DFT results

compound	symmetry	theory	maximum local magnetic moment [μB]	net magnetization [T]	FM stabilisation energy against the most favourable competing order [meV per magnetic atom]
GeMoO4	C2/m, #12	r2SCAN meta-GGA	0.31	0.00	-5